## HCOO on Ru(0001) with 1.3 hfac nm⁻² preadsorbed, 1.59 nm² cell, hfac: hexafluoroacetylacetonate
rev-vdW-DF2 results
net atoms-in-molecules (AIM) charge of the adsorbate: -0.55 e
work function shift upon adsorption: -0.22 eV
highest harmonic vibrational frequency of the adsorbate: 2965 1/cm

## CO adsorbed on Ir(211) precovered with 5.5 O per nm², 1.09 nm² cell
rev-vdW-DF2 results
net atoms-in-molecules (AIM) charge of the adsorbate: -0.06 e
work function shift upon adsorption: 0.15 eV
highest harmonic vibrational frequency of the adsorbate: 2032 1/cm